At the r2SCAN level, VCoIrAl (F-43m) shows a CIELAB lightness L* of 79, an a* value of -3, a yellowness (b*) of -8 and a C*ab of 9.

At the r2SCAN level, Y3Zn2Ga9 (Immm) shows a CIELAB lightness L* of 83, an a* value of -1, a yellowness (b*) of 1 and a C*ab of 1.

At the r2SCAN level, YHf2Co2 (I4/mmm) shows a CIELAB lightness L* of 79, an a* value of -4, a yellowness (b*) of 2 and a C*ab of 5.

At the r²SCAN+rVV10 level, Sr2AgAuBi2 (P-6m2) shows a CIELAB lightness L* of 80, an a* value of -2, a yellowness (b*) of 1 and a C*ab of 2.

At the r2SCAN level, CrNi5As (P4/mmm) shows a CIELAB lightness L* of 83, an a* value of 2, a yellowness (b*) of 3 and a C*ab of 4.

According to r2SCAN, Rh3InPbS2 (R-3m) has a CIELAB lightness L* of 74, an a* value of 4, a yellowness (b*) of 9 and a C*ab of 10.

At the r2SCAN level, NbVSi2As2 (P4mm) shows a CIELAB lightness L* of 77, an a* value of -1, a yellowness (b*) of -3 and a C*ab of 3.

At the r²SCAN+rVV10 level, AuAsTe (Cm) shows a CIELAB lightness L* of 80, an a* value of 3, a yellowness (b*) of 1 and a C*ab of 3.

At the r2SCAN level, Hf2CoB2 (Cmmm) shows a CIELAB lightness L* of 71, an a* value of 0.00, a yellowness (b*) of -3 and a C*ab of 3.

According to r2SCAN, La2Pd5 (Cccm) has a CIELAB lightness L* of 72, an a* value of 2, a yellowness (b*) of -4 and a C*ab of 5.

According to r2SCAN, Pu5Pt3 (P63/mcm) has a CIELAB lightness L* of 81, an a* value of -1, a yellowness (b*) of 4 and a C*ab of 4.

According to r2SCAN, Mg3RhAg2In3 (P-62m) has a CIELAB lightness L* of 82, an a* value of 2, a yellowness (b*) of -3 and a C*ab of 3.

At the r2SCAN level, Pd2AuBi2 (Immm) shows a CIELAB lightness L* of 82, an a* value of 1, a yellowness (b*) of 2 and a C*ab of 2.

According to r2SCAN, Co3Al4 (R-3m) has a CIELAB lightness L* of 74, an a* value of -4, a yellowness (b*) of 2 and a C*ab of 5.

At the r2SCAN level, Cu2PdSn (Pmmn) shows a CIELAB lightness L* of 74, an a* value of 20, a yellowness (b*) of 4 and a C*ab of 20.

At the r2SCAN level, CaCoNi (Imma) shows a CIELAB lightness L* of 82, an a* value of -1, a yellowness (b*) of 7 and a C*ab of 7.

According to r2SCAN, Ca3Rh2Sb3 (Cmcm) has a CIELAB lightness L* of 71, an a* value of 2, a yellowness (b*) of 7 and a C*ab of 7.

According to r2SCAN, Sr2NiPt3Si4 (P-4m2) has a CIELAB lightness L* of 81, an a* value of 0.00, a yellowness (b*) of 12 and a C*ab of 12.

At the r2SCAN level, Ca2Zn2In (Cmmm) shows a CIELAB lightness L* of 78, an a* value of 6, a yellowness (b*) of 8 and a C*ab of 10.

At the r2SCAN level, Zr6In2H (Fm-3m) shows a CIELAB lightness L* of 78, an a* value of -2, a yellowness (b*) of 5 and a C*ab of 5.

According to r2SCAN, BaRh5P3 (Cmcm) has a CIELAB lightness L* of 78, an a* value of 0.00, a yellowness (b*) of 2 and a C*ab of 2.

At the r2SCAN level, Sr2Ni4InSn3 (P-4m2) shows a CIELAB lightness L* of 77, an a* value of 4, a yellowness (b*) of 10 and a C*ab of 11.

According to r2SCAN, Ru2Si (C2/m) has a CIELAB lightness L* of 82, an a* value of 0.00, a yellowness (b*) of -2 and a C*ab of 2.

At the r2SCAN level, LiYb3Cd2 (P-3m1) shows a CIELAB lightness L* of 78, an a* value of 7, a yellowness (b*) of 5 and a C*ab of 9.